First-principles data

HSE06+SOC run on Mg₃Ga₂Se₆ (space group R3, no. 146), n-type carriers finished: thermoelectric power at room temperature and a carrier density of 1e+18 cm⁻³ = -314 μV K⁻¹, thermoelectric power at room temperature and a carrier density of 1e+19 cm⁻³ = -137 μV K⁻¹, thermoelectric power at room temperature and a carrier density of 1e+20 cm⁻³ = -38 μV K⁻¹
r2SCAN+SOC run on Cd₄BeS₅ (space group I4̄, no. 82), holes in the valence band finished: thermoelectric power at room temperature and a carrier density of 1e+18 cm⁻³ = 608 μV K⁻¹, thermoelectric power at room temperature and a carrier density of 1e+19 cm⁻³ = 411 μV K⁻¹, thermoelectric power at room temperature and a carrier density of 1e+20 cm⁻³ = 226 μV K⁻¹, thermoelectric power at room temperature and a carrier density of 1e+21 cm⁻³ = 80 μV K⁻¹
r2SCAN+SOC run on LiH₂PO₂ (space group C2/m, no. 12), n-type carriers finished: thermoelectric power at room temperature and a carrier density of 1e+18 cm⁻³ = -587 μV K⁻¹, thermoelectric power at room temperature and a carrier density of 1e+19 cm⁻³ = -389 μV K⁻¹, thermoelectric power at room temperature and a carrier density of 1e+20 cm⁻³ = -200 μV K⁻¹, thermoelectric power at room temperature and a carrier density of 1e+21 cm⁻³ = -62 μV K⁻¹
HSE06+SOC run on Bi₂(SeO₃)₂(SeO₄) (space group C2/c, no. 15), n-type carriers finished: thermoelectric power at room temperature and a carrier density of 1e+18 cm⁻³ = -653 μV K⁻¹, thermoelectric power at room temperature and a carrier density of 1e+19 cm⁻³ = -455 μV K⁻¹, thermoelectric power at room temperature and a carrier density of 1e+20 cm⁻³ = -260 μV K⁻¹, thermoelectric power at room temperature and a carrier density of 1e+21 cm⁻³ = -80 μV K⁻¹
HSE06+SOC run on SrSnF₄ (space group P4/nmm, no. 129), n-type carriers finished: thermoelectric power at room temperature and a carrier density of 1e+18 cm⁻³ = -573 μV K⁻¹, thermoelectric power at room temperature and a carrier density of 1e+19 cm⁻³ = -375 μV K⁻¹, thermoelectric power at room temperature and a carrier density of 1e+20 cm⁻³ = -178 μV K⁻¹, thermoelectric power at room temperature and a carrier density of 1e+21 cm⁻³ = -29 μV K⁻¹
HSE06+SOC run on SrMg₂O₃ (space group Immm, no. 71), holes in the valence band finished: thermoelectric power at room temperature and a carrier density of 1e+18 cm⁻³ = 513 μV K⁻¹, thermoelectric power at room temperature and a carrier density of 1e+19 cm⁻³ = 317 μV K⁻¹, thermoelectric power at room temperature and a carrier density of 1e+20 cm⁻³ = 141 μV K⁻¹, thermoelectric power at room temperature and a carrier density of 1e+21 cm⁻³ = 64 μV K⁻¹
HSE06+SOC run on Ag₂Zn₃F₈ (space group C2/m, no. 12), n-type carriers finished: thermoelectric power at room temperature and a carrier density of 1e+18 cm⁻³ = -406 μV K⁻¹, thermoelectric power at room temperature and a carrier density of 1e+19 cm⁻³ = -215 μV K⁻¹, thermoelectric power at room temperature and a carrier density of 1e+20 cm⁻³ = -69 μV K⁻¹
r2SCAN+SOC run on In₂SiTe (space group I4̄2d, no. 122), n-type carriers (remark: The undoped crystal's own electrons and holes change the coefficient by 10 μV/K or more up to 10¹⁸ per cm³ at 900 K, and the second set's often at heavier doping and lower temperature too. Those values hang on the gap, and on giving electrons and holes the same relaxation time. r2SCAN usually makes a gap too narrow. HSE06 gives these bands a gap of 0.98 eV) finished: thermoelectric power at room temperature and a carrier density of 1e+18 cm⁻³ = -158 μV K⁻¹, thermoelectric power at room temperature and a carrier density of 1e+19 cm⁻³ = -59 μV K⁻¹, thermoelectric power at room temperature and a carrier density of 1e+20 cm⁻³ = -86 μV K⁻¹
r2SCAN+SOC run on La₅AgSe₈ (space group I4̄, no. 82), holes in the valence band finished: thermoelectric power at room temperature and a carrier density of 1e+18 cm⁻³ = 620 μV K⁻¹, thermoelectric power at room temperature and a carrier density of 1e+19 cm⁻³ = 422 μV K⁻¹, thermoelectric power at room temperature and a carrier density of 1e+20 cm⁻³ = 226 μV K⁻¹, thermoelectric power at room temperature and a carrier density of 1e+21 cm⁻³ = 55 μV K⁻¹
HSE06+SOC run on high quartz (SiO₂), n-type carriers finished: thermoelectric power at room temperature and a carrier density of 1e+18 cm⁻³ = -410 μV K⁻¹, thermoelectric power at room temperature and a carrier density of 1e+19 cm⁻³ = -219 μV K⁻¹, thermoelectric power at room temperature and a carrier density of 1e+20 cm⁻³ = -72 μV K⁻¹
HSE06+SOC run on MgCd2O3 (space group Cmc21), holes finished: thermoelectric power at room temperature and a carrier density of 1e+18 cm⁻³ = 672 μV K⁻¹, thermoelectric power at room temperature and a carrier density of 1e+19 cm⁻³ = 474 μV K⁻¹, thermoelectric power at room temperature and a carrier density of 1e+20 cm⁻³ = 282 μV K⁻¹, thermoelectric power at room temperature and a carrier density of 1e+21 cm⁻³ = 125 μV K⁻¹
HSE06+SOC run on Rb₂CaH₄ (space group I4/mmm, no. 139), n-type carriers finished: thermoelectric power at room temperature and a carrier density of 1e+18 cm⁻³ = -605 μV K⁻¹, thermoelectric power at room temperature and a carrier density of 1e+19 cm⁻³ = -407 μV K⁻¹, thermoelectric power at room temperature and a carrier density of 1e+20 cm⁻³ = -209 μV K⁻¹, thermoelectric power at room temperature and a carrier density of 1e+21 cm⁻³ = -44 μV K⁻¹
HSE06+SOC run on AgC₆F₅ (space group Cmcm, no. 63), n-type carriers finished: thermoelectric power at room temperature and a carrier density of 1e+18 cm⁻³ = -700 μV K⁻¹, thermoelectric power at room temperature and a carrier density of 1e+19 cm⁻³ = -502 μV K⁻¹, thermoelectric power at room temperature and a carrier density of 1e+20 cm⁻³ = -305 μV K⁻¹, thermoelectric power at room temperature and a carrier density of 1e+21 cm⁻³ = -115 μV K⁻¹
r2SCAN+SOC run on Sr2CaMoO6 (space group Pmmn), electrons finished: thermoelectric power at room temperature and a carrier density of 1e+18 cm⁻³ = -618 μV K⁻¹, thermoelectric power at room temperature and a carrier density of 1e+19 cm⁻³ = -420 μV K⁻¹, thermoelectric power at room temperature and a carrier density of 1e+20 cm⁻³ = -229 μV K⁻¹, thermoelectric power at room temperature and a carrier density of 1e+21 cm⁻³ = -91 μV K⁻¹
r2SCAN+SOC run on TiS₂ (space group P6₃mc, no. 186), n-type carriers (remark: The undoped crystal's own electrons and holes change the coefficient by 10 μV/K or more up to 10¹⁹ per cm³ at 300 K, up to 10²⁰ at 600 K and up to 10²¹ at 900 K, and the second set's often at heavier doping and lower temperature too. Those values, of which some even have their sign reversed, hang on the gap, and on giving electrons and holes the same relaxation time. r2SCAN usually makes a gap too narrow. HSE06 gives these bands a gap of 0.68 eV) finished: thermoelectric power at room temperature and a carrier density of 1e+18 cm⁻³ = -61 μV K⁻¹, thermoelectric power at room temperature and a carrier density of 1e+19 cm⁻³ = -464 μV K⁻¹, thermoelectric power at room temperature and a carrier density of 1e+20 cm⁻³ = -296 μV K⁻¹, thermoelectric power at room temperature and a carrier density of 1e+21 cm⁻³ = -112 μV K⁻¹
HSE06+SOC run on CdIn₄Sb₄Se (space group R3m, no. 160), n-type carriers finished: thermoelectric power at room temperature and a carrier density of 1e+18 cm⁻³ = -88 μV K⁻¹, thermoelectric power at room temperature and a carrier density of 1e+19 cm⁻³ = -39 μV K⁻¹